r²SCAN on r²SCAN+rVV10 geometries predicts that a C atom (bonded to 2 H, C and S) of intact adsorbed BuSH on F-terminated m-HfO₂(1̄11) (18.3 F nm⁻²) (coverage 0.76 per nm²) (remark: the surface is metastable, as it has a lower form; a bond of the surface opens) has an atoms-in-molecules (AIM) charge on C in the ground state of -0.09 e, a final-state Bader charge of C, including the core-hole charge of -1.07 e and a Bader electrons gained by the adsorbate upon core-hole creation (overestimates the charge transfer) of 0.12.

r²SCAN+rVV10 gives a shorted capacitor of tetragonal (P4mm) PbZr0.5Ti0.5O3 (001) between Ir(001) electrodes (17 cation planes thick, ending in (Zr,Ti)O2, ordered alloy, fcc Ir strained to fit the film, abrupt single-domain model, at the interface that the polarization points toward) (remark: not checked against measurements) an interfacial Zr–Ir contact density (Zr in the film, Ir in the electrode) of 15.7 per nm², a smallest interatomic separation between film-side Zr and electrode-side Ir of 2.79 Å and an average Zr(film)–Ir(electrode) contact distance of 2.99 Å.

DFT (PBEsol) gives Mn at a substitutional site in diamond-cubic germanium (Fd3̄m, No. 227) (neutral, 3 unpaired electrons) (remark: from a small supercell, whose images affect the defect strongly; the host's gap nearly or wholly closes in this functional) a minimum principal value of the onsite force-constant tensor Φii of the manganese atom of 9.2 eV/Å², a Mn self-force constant in the principal direction of intermediate stiffness of 9.2 eV/Å² and an on-site IFC of Mn (stiffest axis) of 10.2 eV/Å².

HSE06 hybrid DFT predicts that Si on In's site with added H near the interface of amorphous HfO2 on amorphous In2O3 (3.1 Å into the amorphous In2O3 from interface 1) (remark: one site in one model; includes a wider rearrangement of the stack; its depth differs with its charge; not checked against measurements) has an Eb (positive if bound) vs. interstitial H 4.9 Å into amorphous In₂O₃, EF at the valence band maximum of amorphous In₂O₃ of -0.26 eV and an EB, positive when bound, relative to interstitial H 4.9 Å deep in amorphous In₂O₃, EF at the centre of the amorphous In₂O₃ gap of -0.26 eV.

LAK on r²SCAN geometries predicts that an In atom (neighbours O at 2.10, 2.10, 2.12, 2.22 and 2.26 Å; nearest metal Zn at 3.04 Å; 5.07 Å from the defect) at an O vacancy with one H 2.9 Å away (charge 0; as H on metal; the missing O was bonded to 2 In, 1 Ga and 1 Zn; the metals nearest to the vacant site are Ga at 1.6 Å, In at 2.2 Å, In at 2.3 Å, Zn at 2.4 Å and Ga at 3.2 Å) in In-Ga-Zn oxide (amorphous, 3:1:1 metal atomic ratio) (remark: a learned potential made the glass; the structure isn't a minimum in HSE06; it may ionize in a larger cell; this form is never the stable one in HSE06) has a s contribution to the local spin moment in the PAW sphere of 0.001 electrons, a p-electron spin moment of the atom within its PAW sphere of 0.000 electrons and an atomic d spin population ρd within the PAW radius of 0.000 electrons.

RPBE gives one Co adatom at the A step of Ag(111), the step with a square microfacet an energy at the lower step edge relative to the terrace of -0.554 eV.

r2SCAN meta-GGA gives a F atom occupying an O lattice site neighboring a P atom occupying a Si lattice site in hafnon (hafnium silicate) (charge 0, atom: Hf with 7 O at 2.10 to 2.26 Å and 1 F at 2.20 Å, 2.2 Å from the defect) a QTAIM atomic charge of Hf in the ground state of 2.77 e and a Bader charge difference Δq of Hf (defective minus pristine crystal) of 0.03 e.

r²SCAN-D4//ωB97X-D3(BJ) predicts that the gas-phase dissociative electron attachment e⁻ + La(OH)(OiPr)2 → La(OiPr)2 + OH⁻ (remark: not checked against measurements) has a 0 K thermochemical threshold energy of 3.32 eV.